Calculated properties

compound & space group & system & method & remark & result \\
\hline
monoclinic ZrO2 & P21/c & N on O's site next to Ti on Zr's site, charge 0, spin 1/2, on the O site with 3 Zr at a mean 2.09 Å, about C1 symmetry, nucleus: Zr with 6 O at 2.03 to 2.28 Å and 1 N at 2.24 Å, 2.24 Å from the atom with the most spin & DFT-HSE06 & hardly checked against measurements for such a metal; this charge is never the stable one; the isotropic part is numerically unsure by about 3 MHz; the isotropic part lacks core polarization & ⁹¹Zr isotropic hyperfine coupling constant 8.77 MHz \\
bare RuAl(110) & - & ordered monolayer of the phosphonic acid C11H25O4P (R-PO(OH)2 → RPO3H* + ½ H2, R = 11-hydroxyundecyl), 3.99 molecules per nm², 1 per cell & rev-vdW-DF2 & this kind of calculation missed its lab check; r2SCAN+rVV10's magnetism here may be an artefact; such changes were mostly too negative & work function shift relative to the uncoated surface -0.83 eV \\